the reaction C6H6* + O* → cyclo[CCHCHCHCHCH]* + OH* on W(110) by RPBE//rev-vdW-DF2 (remark: not checked against measurements) → reaction energy (each species adsorbed separately) 1.26 eV
RhF4* dissociation to RhF3* + F* at the (111) surface of rhodium by optB88-vdW//rev-vdW-DF2 (remark: this method puts whole depositions too far uphill) → reaction energy (each species adsorbed separately) 0.23 eV